Computed values

We ran DFT (LDA) on AlB3P2As2 (P3m1) (-2% biaxial strain in the (0001) plane) and found that its average DOS within approximately ±0.2 eV of the Fermi level is 0.275 states/eV per atom, its ΔE vs. the undeformed cell is 7.282 meV per atom and its mean in-plane stress σ∥ (positive = tensile) is -3.627 GPa. We ran evGW@r²SCAN on BeO (P42/mnm) (+1% biaxial strain in the (110) plane) and found that its computed minimum vertical band gap is 10.91 eV. When unstrained BeO (P63mc) is measured, the band gap is 10.5 eV. We ran rSCAN on tetragonal BaNbNO₂ (P4mm) and found that its formation enthalpy is -2.53 eV/atom. When tetragonal K₂Te (P4/nmm) is calculated with DD-r²SCANH, the computed minimum vertical band gap is 3.534 eV. When KIBr2 (R-3m) is calculated with DFT-PBEsol (remark: without LO-TO splitting), the highest phonon wavenumber at q = 0 (without LO–TO splitting) is 170 cm^-1. When YHf2N3 (P-3m1) (+1% uniaxial strain along [0001]) is calculated with SevenNet-0 (machine-learned potential), the average volume per atom is 12.6 Å³ per atom. When rhombohedral RbWF₆ (R-3) (with the lattice vectors of RbCrF₆) is calculated with r²SCAN+rVV10 (remark: doubtful: the cells may be in different spin or electronic states, so their differences needn't come from the stated change), the computed band gap is 0.00 eV. When orthorhombic RbCa₂Cl₅ (Immm) (P = 4.5 GPa) is calculated with DFT-r2SCAN, the average volume per atom is 24.1 Å³ per atom. When triclinic ZnCd₃As₄P₄ (P1) is calculated with r²SCAN+rVV10, the average volume per atom is 22.4 Å³ per atom. We ran r²SCAN+rVV10 on trigonal GeBi₄Te₇ (P-3m1) (shear strain of +4.5% between the [1-100] and [0001] directions) and found that its ΔE vs. the undeformed cell is 5.371 meV per atom and its σ_shear is 1.172 GPa. We ran DFT-r2SCAN on tetragonal Co₄Ni₂AlIn₅ (I4/mmm) and found that its average volume per atom is 14.3 Å³ per atom. We ran Stillinger-Weber (force field) on rhombohedral Hg₅S₃SeTe (R3m) (remark: without LO-TO splitting) and found that its highest phonon wavenumber at q = 0 (without LO–TO splitting) is 340 cm^-1. We ran DFT-HSE06 on tetragonal La₃MgN (P4/mmm) (with the lattice vectors of La₃ZnN) and found that its computed band gap is 0.00 eV. When orthorhombic EuMnSbF (Pmmn) (P = 4.5 GPa) is calculated with DFT-r2SCAN (remark: without LO-TO splitting), the highest phonon wavenumber at q = 0 (without LO–TO splitting) is 283 cm^-1. When trigonal Li₃O (P-31m) is calculated with DFT-PBEsol (remark: doubtful), the bulk resistivity at room temperature is 44.1 uOhm cm. We ran PET-OMat-S (machine-learned potential) on trigonal Pd₂CuSn₂ (P-3m1) and found that its bulk modulus is 93 GPa. We ran optB88-vdW on cubic MgSiF₆ (Fm-3m) (remark: doubtful) and found that its hole effective mass mh* harmonically averaged over directions is 2.922 m_e. When rhombohedral PdNi₂Ge₄ (R-3m) (+3% biaxial strain parallel to (0001)) is calculated with GAM, the average volume per atom is 16.7 Å³ per atom. When wurtzite GaP (+1.5% biaxial strain parallel to (11-20)) is calculated with DFT-r2SCAN, the lowest optical phonon frequency at Γ (imaginary shown as negative) is 83.87 cm^-1, the average high-frequency dielectric constant is 9.319 and the long-wavelength refractive index n∞ averaged over polarisation directions is 3.053. Experiment gives unstrained GaP (F-43m) a refractive index of 3.31 (typical value). Experiment gives unstrained GaP (zincblende, F-43m) an electronic permittivity of 9.11 (300 K, derived from refractive index data). We ran DFT-PBEsol on orthorhombic TiMoAgAl (Pmmm) and found that its average DOS within approximately ±0.2 eV of the Fermi level is 0.537 states/eV per atom, its ⟨vF⟩ is 3.222 10⁵ m/s, its Hill shear modulus is 65.89 GPa, its VRH Young's modulus is 174.2 GPa, its unscreened plasma energy averaged over polarisation directions is 3.618 eV and its orientationally averaged ρλ figure of merit is 17.61 10⁻¹⁶ Ω m². We ran HISS on hexagonal Sc₃Y₂GaN₆ (P-6m2) and found that its computed minimum vertical band gap is 2.949 eV. When orthorhombic Y₂Rh₂In (Immm) is calculated with DFT-PBEsol, the bulk modulus is 112 GPa. When trigonal Ta₅NbCN₂ (P3m1) is calculated with DFT-PBEsol (remark: without LO-TO splitting), the highest phonon wavenumber at q = 0 (without LO–TO splitting) is 665 cm^-1. We ran PET-OMAD-S (machine-learned potential) on trigonal GaAl₃B₂Sb₆ (P3m1) and found that its formation enthalpy is 0.18 eV/atom.